DFT results

Compound & Symmetry & Case & Method & Remark & Effective mass of electrons [m_e] \\
\hline
Ca$_2$MgS$_3$ & P$\bar{3}$m1, trigonal & - & MN15-L & - & 0.43 \\
Sc$_4$Ta$_2$O$_{11}$ & P$\bar{1}$, triclinic & - & PBEsol & doubtful & 2.96 \\
KLaSn$_2$O$_6$ & P4/mmm, tetragonal & - & vdW-DF-cx & - & 0.17 \\
MgCdZn$_4$Te$_6$ & P3m1, trigonal & - & PBEsol & - & 0.09 \\
C$_5$H$_{12}$Cl$_2$N$_4$OZn & P$\bar{1}$, triclinic & pressure: 1.5 GPa & rVV10 & doubtful: two programs disagree under rVV10 & 2.94 \\
Ga$_2$SiGeO$_6$ & P31m, trigonal & pressure: 9 GPa & mBEEF & - & 0.36 \\
C6H12N2O8 & P-1 & at 6 GPa & r²SCAN+D3(BJ)-ATM & doubtful & 2.77 \\
Hf2Sn3S6Se4 & P3m1 & at 2 GPa & LDA & - & 0.46 \\